DFT results

bare Si(100), with buckled dimers (p(2×2)), O atom (bonded to H and C) of intact adsorbed acetylacetone (enol), coverage 0.85 per nm² by r2SCAN on r2SCAN+rVV10 geometries (remark: at best metastable, as a reacted form is lower) => ground-state partial charge on O from Bader analysis -1.15 e, Bader atomic charge q(O) in the core-hole final state, hole charge counted -0.72 e, extra electrons in the adsorbate's Bader volumes with the core hole relative to the ground state (overestimate of charge transfer) 0.28
Pt$_2$Al$_3$ (P$\bar{3}$m1), Cl substituting for Al in an off-center position, the 2d Al site by r2SCAN meta-GGA => relaxation volume V$_{rel}$ calculated with a supercell of 180 lattice sites 10.5 Å3, nearest defect atom–Al distance 2.33 Å, displacement of the Cl defect atom from its site center 1.03 Å, Bader charge on the Cl point-defect atom -0.70 e
gas-phase reaction Hf(CH3)2Cp2 + C6H5OH → Hf(OC6H5)(CH3)2Cp + CpH, second reactant: a molecular model of a phenolic hydroxyl; surface modeled: an oxidised carbon mask, or a resist by PW6B95-D3(BJ)//ωB97X-D3(BJ) (remark: not checked against measurements) => heat of reaction ΔH at 298 K 16.3 kJ mol⁻¹
wurtzite AlN alloyed with In at 16.7% of the cation sites, (0001) film at +1% biaxial strain, one quasi-random Al40In8N48 cell by DFT (PBEsol) (remark: not checked against measurements) => a-axis lattice constant 3.211 Å, cell parameter c 5.081 Å